Computed values

crystal	space group	case	theory	remark	result
vacant O site near the boundary between non-crystalline HfO2 and non-crystalline In2O3	-	2.4 Å into the amorphous In2O3 from interface 1, total charge 0, reaction: the O vacancy + H2 → 2 H on its cations	r2SCAN + transition-state theory with a kT/h prefactor	one path at one site in one model; a route with other bond changes is lower; may include a change elsewhere in the stack; not checked against measurements	log10(k_rev/s⁻¹) with zero-point energy correction at 125 °C 1.3; log10(k_rev/s⁻¹) with zero-point energy correction at 400 °C 6.3
Cl on the Al site at the coincidence interface between Al3Sc(111) and O-terminated α-quartz SiO2(0001)	-	one solute atom per 0.87 nm², with SiO2 strained 1.7% and 1.7% to fit a 3:4 surface-cell match at 30° rotation	RPBE	the same calculation in r2SCAN missed its lab check; an idealized interface, with no sites tried inside the SiO2; the partner has distorted; a lower structure may exist; a lower, rearranged form isn't counted; the conductor would break within itself first; the fracture surfaces are metastable; the bare oxygen-rich face may have a lower form	Rice-Wang embrittlement energy per solute atom, signed negative for embrittlers and positive for cohesion enhancers, solute ending up on the Al3Sc fracture surface -0.37 eV
O-vacancy defect in a-InGaZnO4 cooled at 3 K ps⁻¹	-	number of atoms: 168, sample index: 5	HSE06	a learned potential made the glass; not checked against measurements	long-range migration enthalpy E_m from the ground-state site, q = +2 1.59 eV
near-interface Ga dangling bond backed by three N, Si3N4 on the polar faces of GaN	-	Si3N4 on Ga-face GaN(0001), 0.6 Å into GaN from interface 1, Fermi energy at the GaN valence band edge, with respect to H2 molecules	HSE06	one site in one model; not checked against measurements	formation energy relative to the H-passivated site (q = +1) -1.43 eV; formation energy relative to the H-passivated site (q = 0) 1.22 eV
polar orthorhombic (Pca21) ZrO2 with In on 6.25% of the cation sites and Nb on 6.25% of the cation sites	-	stress-free, one quasi-random Zr28In2Nb2O64 cell, single domain, axis 1 the long one and 3 along the polarization as counted from fluorite	r2SCAN+rVV10	not checked against measurements	stiffness tensor element c44 85 GPa; stiffness tensor element c55 84 GPa; stiffness tensor element c66 121 GPa
gaseous LaCl2(SH)	-	name: dichloro(sulfanyl)lanthanum	binary-encounter-Bethe (BEB) theory on Hartree-Fock orbitals with an ωB97M-V threshold	not checked against measurements; Hartree-Fock's electronic state may differ from DFT's	total electron ionization (EI) cross-section maximum 15.2 Å²; electron energy at which the ionization cross section peaks 66 eV
exchange reaction MoO2I2(g) + SiH3N(CH3)2(g) → MoO2(N(CH3)2)I(g) + SiH3I(g)	-	-	ωB97M-V//ωB97X-D3(BJ)	not checked against measurements	heat of reaction ΔH at 298 K -21.8 kJ/mol; Gibbs free energy of reaction at 100 °C and 1 bar -18.3 kJ/mol; Gibbs free energy of reaction at 200 °C and 1 bar -17.3 kJ/mol; Gibbs free energy of reaction at 300 °C and 1 bar -16.3 kJ/mol; Gibbs free energy of reaction at 400 °C and 1 bar -15.3 kJ/mol
clean (0001) facet of Ru	-	reaction Ru(acac)2(CO)2 → Ru(acac)2(CO)* + CO* (Ru(acac)2(CO)2 = bis(acetylacetonato)dicarbonylruthenium), surface cell area 1.57 nm², p = 10 Pa	transition-state theory on r2SCAN+rVV10	this method missed its lab check on sticking probabilities; the adsorbed molecule has a nearly broken bond	log10 of the first-order pre-exponential factor for reaction of the adsorbed species in s⁻¹ at 250 °C 13.6; common logarithm of the forward reaction rate coefficient (per second, from the adsorbed state) at 250 °C 8.8
GaN with dual cation substitution by Zn (4.17%) and Nb (2.08%) in the layered-hexagonal (h-BN-type) phase, layers held planar	-	zero external stress, random alloy modelled by one Ga45Zn2NbN48 SQS	HSE06 on r2SCAN+rVV10 geometries	not checked against measurements	energy difference from the wurtzite phase, E − E_wurtzite 442.2 meV per formula unit
a shorted capacitor of tetragonal (P4mm) PbTiO3 (001) between SrO-ended SrIrO3(001) electrodes	-	17 cation planes thick, ending in TiO2, cubic perovskite SrIrO3 strained to fit the film, abrupt single-domain model	HSE06 band edges on the r2SCAN+rVV10 line-up	this method missed its lab check; carriers spilled into the film in r2SCAN+rVV10, so barriers and fields reflect a pinned band edge, not the interface	electron barrier Φ_e at the interface with negative bound polarization charge 1.89 eV; electron Schottky barrier height with polarization pointing toward the interface 0.39 eV; Schottky barrier for holes Φ_Bp (P away from the contact) 0.95 eV; E_F − E_V at the interface that the polarisation points towards 2.46 eV
NbN	P-6m2	vacancy-mediated migration of Si, substituting for N, as a complex with a vacant N site	PBEsol on r2SCAN geometries	not checked against measurements; activation energies built on it missed their lab check	activation energy for migration within the (001) plane 3.32 eV; upper bound on the migration barrier for three-dimensional diffusion 5.80 eV; E_saddle,max (solute hops) − E_min (solute–vacancy pair) 2.20 eV
SiH2(NHtBu)2 adsorbed on dried amorphous SiO2, with strained, exposed Si and 1.4 free OH per nm²	-	coverage 0.69 per nm², intact	r2SCAN+rVV10	one small patch, and a learned potential made the glass; the surface is metastable, as it has a lower form	shortest bond length between an N atom of the adsorbate and an Si atom of the surface 1.94 Å; minimum H-bond length, surface O-H···N (H···acceptor distance) 1.90 Å; largest Δr(Si–N) upon adsorption 0.144 Å; largest Δr(C–N) upon adsorption 0.079 Å; largest Δr(Si–H) upon adsorption -0.019 Å
WCl* + * → W* + Cl* on Si-terminated tetragonal WSi2(112), with * a surface site	-	-	harmonic transition-state theory on RPBE//rev-vdW-DF2	-	log10 of the forward rate constant in s⁻¹ at 200 °C -3.5; log10 of the forward rate constant in s⁻¹ at 300 °C -0.7; log10 of the forward rate constant in s⁻¹ at 400 °C 1.2; log10 of the site-normalized backward rate constant in s⁻¹ at unit coverages, 300 °C 8.2
the gas-phase dissociative electron attachment e⁻ + MoO2S → MoO2⁻ + S	-	-	CCSD(T)//ωB97X-D3(BJ)	not checked against measurements; some of this molecule's thresholds have a large triples correction	thermochemical threshold E_th(0 K) 2.20 eV
fluorinated monoclinic HfO2(-111) with a surface F density of 18.3 × 10¹⁴ cm⁻²	-	surface F atom (bonded to Hf; 0.5 Å below the adsorbate-free surface's top heavy atom) beside intact adsorbed EtOH, surface coverage 0.76 nm⁻²	r2SCAN on r2SCAN+rVV10 geometries	the surface is metastable, as it has a lower form; a bond of the surface opens	ground-state Bader charge of F -0.68 e; Bader charge of F with the core hole (hole charge included) 0.05 e
ZrSi	Cmcm	Si excess of 0.2 at.%	RPBE + transition-state theory with r2SCAN vibrations	the same calculation in r2SCAN missed its lab check on diffusion in compounds; a lower path may exist	activation energy for net-transport (not tracer) diffusion of Si along the a axis at 300 °C 3.07 eV; log₁₀ of the a-axis Si diffusivity for net mass transport (not the tracer diffusivity) in cm²/s at 100 °C -47.5; log₁₀ of the a-axis Si diffusivity for net mass transport (not the tracer diffusivity) in cm²/s at 300 °C -33.1; log₁₀ of the a-axis Si diffusivity for net mass transport (not the tracer diffusivity) in cm²/s at 400 °C -29.0
wurtzite GaN	P63mc	Ge on Ga's site next to interstitial H, charge 0, atom: N with 3 Ga at 1.98 Å and 1 Ge at 2.02 Å, 2.0 Å from the defect	HSE06 ΔSCF on r2SCAN geometries	such values missed their lab check	ΔBE(N 1s) vs. defect-free bulk 0.20 eV
C	Fd-3m	N on C's site next to N on C's site, charge 0, atom: C with 1 N at 1.45 Å and 3 C at 1.52 to 1.55 Å, 1.4 Å from the defect	HSE06 ΔSCF on r2SCAN geometries	such values missed their lab check	ΔBE(C 1s) vs. defect-free bulk 0.74 eV
the reaction hfac* → CF2C(O)CHC(CF3)O* + F* on Al-terminated θ-CuAl2(001)	-	hfac: hexafluoroacetylacetonate	harmonic transition-state theory on RPBE//rev-vdW-DF2	-	log10 of the site-normalized backward rate constant in s⁻¹ at unit coverages, 300 °C -6.4
clean (111) facet of Pt	-	reaction Si(nPr)(OMe)3 → C6H15O3Si* + H* (by C-H scission; Si(nPr)(OMe)3 = trimethoxy(propyl)silane), surface cell area 1.07 nm², p = 10 Pa	transition-state theory on rev-vdW-DF2//r2SCAN+rVV10	this method missed its lab check on sticking probabilities; its electronic state is in doubt; with estimated vibrations	activation energy for reaction out of the adsorbed state from the Arrhenius equation at 250 °C 0.70 eV; common logarithm of the forward reaction rate coefficient (per second, from the adsorbed state) at 250 °C 6.0; base-10 logarithm of the reverse rate coefficient in s⁻¹ at 250 °C 5.8; log10 of the reaction probability per surface collision at 250 °C -4.0
isolated Ru adatom on TiN(111) with F adsorbed at full coverage on the would-be N sites of the next layer	-	-	transition-state theory on r2SCAN+rVV10	this method missed its lab check on barriers; an idealized termination	Γ_hop per path in the easiest direction at 25 °C 1.4e-06 s⁻¹; Γ_hop per path in the easiest direction at 100 °C 0.0075 s⁻¹; Γ_hop per path in the easiest direction at 250 °C 140 s⁻¹; Γ_hop per path in the easiest direction at 400 °C 32000 s⁻¹
gas-phase reaction CH3N(CH3)CH2C(CH3)O → CH3C(CH2)O + N(CH3)2	-	-	ωB97M-V//PBE0-D3(BJ)	not checked against measurements	ΔH_rxn at 298 K 300.5 kJ/mol
amorphous In-Zn oxide (In:Zn = 1:1)	-	O atom (bonded to 2 In and 2 Zn; to 3 In and 2 Zn without the defect; 3.20 Å from the defect) at an O vacancy holding one H (charge +1; as H on metal; the missing O was bonded to 4 In; nearest metals In at 2.1 Å, In at 2.2 Å, In at 2.8 Å, Zn at 3.2 Å and In at 3.2 Å)	HSE06 on r2SCAN geometries	such values missed their lab check; a learned potential made the glass; includes a lasting rearrangement of the glass	oxygen-17 quadrupolar coupling C_Q 5.05 MHz
added La atom in a-SiOCN (11% H)	-	charge q = +1, E_F − E_VBM = E_g/2, mean of the per-cell minimum-energy sites	r2SCAN	not checked against measurements; the glass is a bond-switching model	solution energy relative to bulk La -2.35 eV; solution energy referenced to the isolated La atom -6.27 eV